a-InGaZnO4 at a low density of 5.53 g/cm³, O atom (bonded to 2 In, 1 Ga and 1 Zn at 1.98 to 2.29 Å), sample 1, generated by quenching, no defect introduced / HSE06 on r2SCAN geometries (remark: such values missed their lab check; a learned potential made the glass) / C_Q (e²qQ/h) of ¹⁷O: -2.60 MHz